- tetragonal VIrAl₂ (P4/mmm): DFT-HSE06 E_f -0.59 eV per atom
- TiV2C2 (R-3m): optB88-vdW (remark: doubtful: it includes the strain energy of another functional's geometry) E_f -0.73 eV per atom